At the B2GP-PLYP-D3(BJ)//ωB97X-D3(BJ) level, the gas-phase ion-pair formation e⁻ + BCl2(OMe) → BCl2⁺ + OCH3⁻ + e⁻ (remark: not checked against measurements) shows a thermochemical threshold energy at 0 K of 11.60 eV.

At the r2SCAN-D4//ωB97X-D3(BJ) level, the gas-phase reaction e + Se(CF3) → CF3⁺ + Se + 2e (remark: not checked against measurements) shows a thermochemical threshold energy at 0 K of 11.70 eV.

According to CCSD(T)//ωB97X-D3(BJ), the gas-phase ion-pair formation e⁻ + AlH2(OiPr) → AlH2⁻ + OiPr⁺ (rearranged) + e⁻ (remark: not checked against measurements) has a thermochemical threshold energy at 0 K of 9.64 eV.

According to B2GP-PLYP-D3(BJ)//ωB97X-D3(BJ), the gas-phase reaction e + SnH2I → SnH2 + I⁺ + 2e (remark: not checked against measurements) has a thermochemical threshold energy at 0 K of 12.02 eV.

At the PBE0-D3(BJ)//ωB97X-D3(BJ) level, the gas-phase dissociative ionization e⁻ + SiF2BrI → SiF2Br⁺ + I + 2 e⁻ (remark: not checked against measurements) shows a thermochemical threshold energy at 0 K of 11.70 eV.

According to ωB97M-V//ωB97X-D3(BJ), the gas-phase dissociative ionization e⁻ + BH(NEtMe) → BH + NEtMe⁺ (rearranged) + 2 e⁻ (remark: not checked against measurements) has a thermochemical threshold energy at 0 K of 9.72 eV.

At the B2GP-PLYP-D3(BJ)//ωB97X-D3(BJ) level, the gas-phase dissociative electron attachment e⁻ + PbOF → PbF⁻ + O (remark: not checked against measurements) shows a thermochemical threshold energy at 0 K of 1.71 eV.

According to r2SCAN-D4//ωB97X-D3(BJ), the gas-phase reaction e + IrOCl2 → IrCl2 + O⁺ + 2e (remark: not checked against measurements) has a thermochemical threshold energy at 0 K of 18.34 eV.

According to r2SCAN-D4//ωB97X-D3(BJ), S⁻ formation from gaseous RhS2 by electron-induced ion-pair dissociation, leaving RhS⁺ (remark: not checked against measurements; a ground state's spin is unsure; a species has a lower, rearranged form) has a thermochemical threshold energy at 0 K of 9.83 eV.

According to PBE0-D3(BJ)//ωB97X-D3(BJ), the gas-phase ion-pair formation e⁻ + RuCp(allyl)(CO) → RuCp(allyl)⁻ + CO⁺ + e⁻ (remark: not checked against measurements) has a thermochemical threshold energy at 0 K of 15.57 eV.

According to r2SCAN-D4//ωB97X-D3(BJ), the gas-phase reaction e + SeO2Br → SeOBr + O⁺ + 2e (remark: not checked against measurements) has a thermochemical threshold energy at 0 K of 16.38 eV.

At the CCSD(T)//ωB97X-D3(BJ) level, the gas-phase dissociative electron attachment e⁻ + SnCp(OH) → Sn(OH)⁻ + Cp (remark: not checked against measurements) shows a thermochemical threshold energy at 0 K of 1.88 eV.

According to CCSD(T)//ωB97X-D3(BJ), the gas-phase dissociative electron attachment e⁻ + AlH2(NHtBu) → AlH(NHtBu)⁻ + H (remark: not checked against measurements) has a thermochemical threshold energy at 0 K of 2.55 eV.

At the r2SCAN-D4//ωB97X-D3(BJ) level, the gas-phase dissociative ionization e⁻ + InH2(SiMe3) → InH(SiMe3)⁺ + H + 2 e⁻ (remark: not checked against measurements) shows a thermochemical threshold energy at 0 K of 8.61 eV.

At the r2SCAN-D4//ωB97X-D3(BJ) level, the gas-phase dissociative ionization e⁻ + Pt(C2H4)(CO)3 → Pt(CO)3⁺ + C2H4 + 2 e⁻ (remark: not checked against measurements) shows a thermochemical threshold energy at 0 K of 9.15 eV.

According to B2GP-PLYP-D3(BJ)//ωB97X-D3(BJ), the gas-phase dissociative electron attachment e⁻ + SiF4(NHMe2) → SiF4⁻ + HNMe2 (remark: not checked against measurements) has a thermochemical threshold energy at 0 K of 0.92 eV.

At the PBE0-D3(BJ)//ωB97X-D3(BJ) level, O⁻ formation from gaseous SiO2 by electron-induced ion-pair dissociation, leaving SiO⁺ (remark: not checked against measurements) shows a thermochemical threshold energy at 0 K of 14.33 eV.

According to CCSD(T)//ωB97X-D3(BJ), the gas-phase reaction e + MoOClI → MoClI + O⁺ + 2e (remark: not checked against measurements; some of this molecule's thresholds have a large triples correction) has a thermochemical threshold energy at 0 K of 20.26 eV.

At the ωB97M-V//ωB97X-D3(BJ) level, dissociative electron capture by gaseous IrO2I2 to give IrOI2⁻ and atomic oxygen (remark: not checked against measurements; unsure, as CCSD(T) disagrees) shows a thermochemical threshold energy at 0 K of 0.20 eV.

At the r2SCAN-D4//ωB97X-D3(BJ) level, the gas-phase dissociative ionization e⁻ + Mo(C2H4) → Mo⁺ + C2H4 + 2 e⁻ (remark: not checked against measurements) shows a thermochemical threshold energy at 0 K of 8.36 eV.

According to PBE0-D3(BJ)//ωB97X-D3(BJ), gas-phase negative ion formation via e⁻ + BBr3(CO) → BBr2(CO) + Br⁻ (remark: not checked against measurements) has a thermochemical threshold energy at 0 K of -0.63 eV.

At the PBE0-D3(BJ)//ωB97X-D3(BJ) level, the gas-phase ion-pair formation e⁻ + TiCl(OMe)3 → Ti(OMe)3⁺ + Cl⁻ + e⁻ (remark: not checked against measurements) shows a thermochemical threshold energy at 0 K of 7.36 eV.

According to PBE0-D3(BJ)//ωB97X-D3(BJ), the gas-phase dissociative electron attachment e⁻ + SiMe3I → SiMe3 + I⁻ (remark: not checked against measurements) has a thermochemical threshold energy at 0 K of 0.52 eV.

At the B2GP-PLYP-D3(BJ)//ωB97X-D3(BJ) level, the gas-phase dissociative electron attachment e⁻ + Ru(C4H6)(CO) → Ru(CO)⁻ + 1,3-C4H6 (ligand: butadiene) (remark: not checked against measurements; spin-contaminated) shows a thermochemical threshold energy at 0 K of 1.76 eV.